Calculated properties

r2SCAN meta-GGA gives the (001) surface of ThIrGe2 (space group Immm) (remark: on (001), nearest to Ge and Th) an adsorption energy ΔE_ads of CH4 dissociated into neighboring fragments, calculated with r2SCAN of 0.29 eV.
r2SCAN meta-GGA predicts that a (100)-oriented surface of ScCuSn (space group F-43m, cubic) (remark: on (100), nearest to Cu) has an adsorption energy ΔE_ads of CH4 dissociated into neighboring fragments, calculated with r2SCAN of -0.37 eV.
r2SCAN meta-GGA predicts that a (010)-oriented surface of NdNi2Sb2 (space group Pnma, orthorhombic) (remark: on (010), C next to Ni, H to Nd and Ni) has an adsorption energy ΔE_ads of CH4 dissociated into neighboring fragments, calculated with r2SCAN of 0.61 eV.
r2SCAN meta-GGA predicts that the (10-12) surface of ScAgPb (space group P63mc) (remark: on the Ag side of (10−12), nearest to Ag and Sc) has an adsorption energy ΔE_ads of CH4 dissociated into neighboring fragments, calculated with r2SCAN of -0.06 eV.